Q: What does RPBE on r2SCAN geometries give for dissolved Cu in Nb2N (space group P-31m) (rich limits set by the pure elements or spontaneous vacancies, ignoring other compounds) (remark: the same calculation in r2SCAN missed its lab check)?
A: The Nb-rich equilibrium activation enthalpy of diffusion via V_Nb, with its most stable site as the zero of energy is 5.20 eV and the equilibrium activation energy Q for diffusion via Nb vacancies in the N-rich limit, measured from its lowest-energy site is 3.98 eV.

Q: What does PBEsol on r2SCAN geometries give for dissolved Si in NbN (space group P-6m2) (rich limits set by the pure elements or spontaneous vacancies, ignoring other compounds) (remark: the same calculation in r2SCAN missed its lab check)?
A: The Nb-rich equilibrium activation enthalpy of diffusion via V_Nb, with its most stable site as the zero of energy is 6.75 eV, the equilibrium activation energy Q for diffusion via N vacancies in the Nb-rich limit, measured from its lowest-energy site is 4.97 eV, the equilibrium activation energy Q for diffusion via Nb vacancies in the N-rich limit, measured from its lowest-energy site is 3.21 eV and the N-rich equilibrium activation enthalpy of diffusion via V_N, with its most stable site as the zero of energy is 12.07 eV.

Q: What does DFT-r2SCAN give for dissolved Ru in N$_3$Nb$_4$ (space group I4/mmm, No. 139) (rich limits from the elemental reference phases or the onset of spontaneous vacancy formation, neglecting secondary compound phases) (remark: this method missed its lab check)?
A: The Nb-rich equilibrium activation enthalpy of diffusion via V_Nb, with its most stable site as the zero of energy is 4.76 eV and the equilibrium activation energy Q for diffusion via Nb vacancies in the N-rich limit, measured from its lowest-energy site is 3.13 eV.